{"formula": "clean Ge(001)-2x1", "case": "reaction PH3(g) → PH2* + H* (dissociative adsorption) at neighbouring atoms of two dimers in one row (bare Ge and bare Ge), in-plane supercell area 2.56 nm²", "xc": "r2SCAN+rVV10", "remark": "this method missed its lab check on barriers", "forward reaction barrier from the adsorbed state [eV]": 0.63, "apparent activation energy (TS relative to the separated reactants) [eV]": -0.41, "reverse reaction barrier [eV]": 0.94}
{"formula": "the 180° domain wall on (10-10) in wurtzite Ga0.833B0.167N", "case": "the zigzag inversion boundary IDB*, one random arrangement of 216 sites", "xc": "r2SCAN on r2SCAN+rVV10 geometries", "remark": "not checked against measurements", "domain wall energy per unit area [mJ/m²]": 334, "mean domain-wall motion barrier (rigid planar wall, one step) [mJ/m²]": 542}